Simulation summary

- LaFe2Ge2 in I4/mmm: r²SCAN formation energy -0.44 eV/atom
- triclinic Pt4Bi3Sb5 in P1: r²SCAN formation energy -0.42 eV/atom
- rhombohedral CsSn7Se8S6 in R-3: r²SCAN+rVV10 formation energy -0.54 eV/atom
- monoclinic KAgZnSiO4 in Pc: HSE formation energy -1.86 eV/atom
- monoclinic SbAsO3 in P21/c: r²SCAN+rVV10 formation energy -1.35 eV/atom
- M′-type NdTaO4: r²SCAN formation energy -3.50 eV/atom
- orthorhombic BaCu4Se2S in Cmcm: r²SCAN formation energy -0.72 eV/atom
- monoclinic B5C2N5 in Cm: r²SCAN formation energy -1.09 eV/atom
- hexagonal Be3Ga2Si6O18 in P6/mcc: GGA-PBEsol formation energy -2.69 eV/atom
- ZnTa2O6 in P321: r²SCAN formation energy -2.76 eV/atom
- hexagonal KZr2O2N in P-6m2: r²SCAN formation energy -2.47 eV/atom
- orthorhombic Ac4PoTe5 in Pmc21: r²SCAN+rVV10 formation energy -1.86 eV/atom
- orthorhombic Rb2Zn2HfS5 in Cmcm: r²SCAN formation energy -1.41 eV/atom
- monoclinic Al4O3N2 in Cc: r²SCAN formation energy -2.46 eV/atom
- orthorhombic KBa7Hf8N16 in Amm2: r²SCAN formation energy -1.49 eV/atom
- orthorhombic FeCo2Si3 in P212121: r²SCAN formation energy -0.42 eV/atom